DFT results

missing oxygen atom in amorphous Ga-Zn oxide with an Ga-to-Zn atomic ratio of 5:1, averaged across sites
functional: r2SCAN + transition-state theory
remark: a learned potential made the glass; not checked against measurements; leaves out hops that are too fast for the theory, which lowers the mean
log10 of the vacancy jump rate in Hz at 100 °C, lowest-barrier jump, charge state +2: 3.7

2H-filled V_O in a-InGaZnO4 (cooled at 3 K/ps), averaged across sites
functional: r2SCAN + transition-state theory
remark: a learned potential made the glass; not checked against measurements; in r2SCAN it would probably ionise first at some sites
log10 rate constant (s⁻¹) for the lowest-barrier formation of H2 from two metal-bound H, q = 0, T = 100 °C: -1.6

an O vacancy holding one H in amorphous In-Sn-Zn oxide (In:Sn:Zn = 1:1:1), mean over sites
functional: HISS + transition-state theory with r2SCAN prefactors
remark: a learned potential made the glass; not checked against measurements; in r2SCAN it would probably ionise first at some sites
lg(k/s⁻¹) at 100 °C of the lowest-barrier reaction turning metal-bound H into hydroxyl, q = +1: -4.8
lg(k/s⁻¹) at 250 °C of the lowest-barrier reaction turning metal-bound H into hydroxyl, q = +1: 0.3
lg(k/s⁻¹) at 400 °C of the lowest-barrier reaction turning metal-bound H into hydroxyl, q = +1: 3.3

interstitial H in amorphous In-Sn-Zn oxide (In:Sn:Zn = 4:1:1), mean over sites
functional: HISS + transition-state theory with r2SCAN prefactors
remark: a learned potential made the glass; not checked against measurements; leaves out hops that are too fast for the theory, which lowers the mean
log10 of the proton hop rate (s⁻¹) to another O, lowest-barrier hop, charge state +1, 400 °C: 8.7

interstitial hydrogen in amorphous indium antimony oxide (In:Sb = 5:1), averaged across sites
functional: HSE06 (relaxed in HSE06) + transition-state theory with r2SCAN prefactors
remark: a learned potential made the glass; not checked against measurements
log10 of the proton hop rate (s⁻¹) to another O, lowest-barrier hop, charge state +1, 100 °C: 4.7
log10 of the proton hop rate (s⁻¹) to another O, lowest-barrier hop, charge state +1, 250 °C: 7.1
log10 of the proton hop rate (s⁻¹) to another O, lowest-barrier hop, charge state +1, 400 °C: 8.4

one F atom replacing one O atom in amorphous In-Ga-Zn oxide (In:Ga:Zn atomic ratio 2:1:1), averaged across sites
functional: HSE06 + transition-state theory with r2SCAN prefactors
remark: a learned potential made the glass; not checked against measurements; a lower hop is often missed; one hop doesn't show how mobile it is
log10 ν for the lowest-barrier F move to another site, ν in s⁻¹, q = +1, at 100 °C: -11.6
log10 ν for the lowest-barrier F move to another site, ν in s⁻¹, q = +1, at 250 °C: -4.4
log10 ν for the lowest-barrier F move to another site, ν in s⁻¹, q = +1, at 400 °C: -0.4

O vacancy with one H inside, in amorphous InSiO (cation ratio In:Si = 14:1), averaged across sites
functional: HISS + transition-state theory with r2SCAN prefactors
remark: a learned potential made the glass; not checked against measurements; in r2SCAN it would probably ionise first at some sites
log10 k_hop(100 °C) in s⁻¹, minimum-E_a H migration between metal cations, defect charge +1: -7.6
log10 k_hop(250 °C) in s⁻¹, minimum-E_a H migration between metal cations, defect charge +1: -1.7
log10 k_hop(400 °C) in s⁻¹, minimum-E_a H migration between metal cations, defect charge +1: 1.5

H interstitial in amorphous Al-Sn-Zn-O (Al:Sn:Zn = 1:2:4), averaged across sites
functional: HSE06 (relaxed in HSE06) + transition-state theory with r2SCAN prefactors
remark: a learned potential made the glass; not checked against measurements
log10 of the proton hop rate (s⁻¹) to another O, lowest-barrier hop, charge state +1, 100 °C: 5.5
log10 of the proton hop rate (s⁻¹) to another O, lowest-barrier hop, charge state +1, 250 °C: 7.6
log10 of the proton hop rate (s⁻¹) to another O, lowest-barrier hop, charge state +1, 400 °C: 8.8

molecular N2 trapped interstitially in an amorphous In/Ga/Zn oxide, In:Ga:Zn = 10:1:1, void-adjacent site average
functional: HSE06 + transition-state theory with r2SCAN prefactors
remark: a learned potential made the glass; not checked against measurements; a lower hop is often missed; one hop doesn't show how mobile it is
log₁₀(k/s⁻¹) of the lowest-barrier N2 migration hop at 100 °C, q = 0: -5.2
log₁₀(k/s⁻¹) of the lowest-barrier N2 migration hop at 250 °C, q = 0: -0.1
log₁₀(k/s⁻¹) of the lowest-barrier N2 migration hop at 400 °C, q = 0: 2.7

an O vacancy in amorphous In-Al oxide (In:Al = 2:1), mean over sites
functional: r2SCAN + transition-state theory
remark: a learned potential made the glass; not checked against measurements; leaves out hops that are too fast for the theory, which lowers the mean
log10 of the vacancy jump rate in Hz at 400 °C, lowest-barrier jump, charge state +2: 8.9

an O vacancy holding one H in amorphous In-Ti oxide (In:Ti = 5:1), mean over sites
functional: DD-PBE0 + transition-state theory with r2SCAN prefactors
remark: a learned potential made the glass; not checked against measurements; in r2SCAN it would probably ionise first at some sites
log10 k_hop(100 °C) in s⁻¹, minimum-E_a H migration between metal cations, defect charge +1: -5.4
log10 k_hop(250 °C) in s⁻¹, minimum-E_a H migration between metal cations, defect charge +1: -0.1
log10 k_hop(400 °C) in s⁻¹, minimum-E_a H migration between metal cations, defect charge +1: 2.9

O interstitial in amorphous In-Ga-Zn-O (In:Ga:Zn = 5:1:3), averaged across sites
functional: HISS + transition-state theory with r2SCAN prefactors
remark: a learned potential made the glass; not checked against measurements; it may sooner change its charge at most sites; a lower hop is often missed
log10 of the excess O²⁻ hopping rate in s⁻¹ over the lowest barrier, charge state -2, at 100 °C: -0.9
log10 of the excess O²⁻ hopping rate in s⁻¹ over the lowest barrier, charge state -2, at 250 °C: 3.2
log10 of the excess O²⁻ hopping rate in s⁻¹ over the lowest barrier, charge state -2, at 400 °C: 5.6